Compound, Symmetry, Method, Result, observed
rhombohedral N3 Rb1 Zn4, No. 166, r²SCAN, magnetic moment 0.00 μB per atom, -
Zr2TaCN2, I4/mmm, "PBEsol, fully quasi-harmonic", mean linear thermal expansion at 300 K in the full quasi-harmonic approximation by PBEsol 6.5 10⁻⁶/K, -
orthorhombic Br2 Nb1 O2 Rb1, No. 38, r²SCAN, volume 24.1 Å³ per atom, -
monoclinic Li1 Mo1 Nb1 O6, No. 7, r²SCAN, density 4.74 g/cm³; cohesive energy 5.86 eV/atom, -
orthorhombic Br1 Cl2 Rb1 Sc1, No. 63, r²SCAN+rVV10, least plasma energy over polarisations 0.68 eV; share of sunlight that a flat surface absorbs 78 %; plasmonic quality −ε1/ε2 at 633 nm 0.00; reflectance at 633 nm 13 %, -
BaGeF6, R-3m, r²SCAN, density 4.85 g/cm³; energy above competing phases -127 meV/atom; cohesive energy 4.74 eV/atom, density = 4.56 g/cm³
cubic As1 Li1 Mn1 Ta1, No. 216, r²SCAN, formation energy -0.11 eV per atom, -
CaRh6P4, P-6m2, r²SCAN, magnetic moment 0.00 μB per atom, -